[ωB97X-D3(BJ)] gaseous MoCpF2⁻, triplet, anion of: (cyclopentadienyl)difluoromolybdenum: lowest Hirshfeld spin population on one F atom = 0.08, highest Hirshfeld spin population on one F atom = 0.09
[ωB97X-D3(BJ)] gaseous TaOF3⁻, doublet, anion of: trifluorooxotantalum: lowest Hirshfeld spin population on one F atom = 0.03, highest Hirshfeld spin population on one F atom = 0.04
[ωB97X-D3(BJ)] gaseous Si(CH2Ph)F3⁻, doublet, anion of: (benzyl)trifluorosilane (remark: the ion is at best metastable): lowest Hirshfeld spin population on one F atom = 0.02, highest Hirshfeld spin population on one F atom = 0.10
[ωB97X-D3(BJ)] gaseous [(GaF3)2]⁻, doublet, rearranged, anion of: gallium trifluoride dimer: lowest Hirshfeld spin population on one F atom = 0.00, highest Hirshfeld spin population on one F atom = 0.08